Simulation summary

At the LDA level, wurtzite magnesium monosulfide (10-10) in P63mc (3.5 Å film) shows a surface energy of 0.55 J/m2. At the PBE level, TiCoSi (10-10) in P-62m (15.6 Å film) shows a surface energy of 2.81 J/m2. At the LDA level, Li3Al2 (0001) in R-3m (9.4 Å film) (remark: doubtful: it includes the strain energy of another functional's geometry) shows a surface energy of 2.05 J/m2. According to r2SCAN, LaRhGe3 (100) in I4mm (4.4 Å film) has a surface energy of 1.07 J/m2.